First-principles data

## PdCu₂Ag (space group Cmmm)
r2SCAN results
optical reflectivity R at 450 nm: 57 %
optical reflectivity R at 550 nm: 64 %
optical reflectivity R at 633 nm: 68 %
optical reflectivity R at 650 nm: 68 %